RPBE//r2SCAN+rVV10 predicts that the reaction O-Sb(OEt)2* + Se(SiMe3)2 → O-Sb(OEt)(Se(SiMe3))* + SiMe3(OEt) (ligand swap with a co-reactant; following O-H* + Sb(OEt)3 → O-Sb(OEt)2* + EtOH; the grafted Sb is bonded to one O of the surface) on OH-terminated α-cristobalite SiO2(101), 4.9 single SiOH/nm² (1.63 nm² cell) (remark: not checked against measurements) has an activation barrier (from the adsorbed state) of 1.22 eV, a transition-state energy (relative to the separated reactants) of 1.48 eV and a reverse barrier (from the adsorbed products) of 0.75 eV.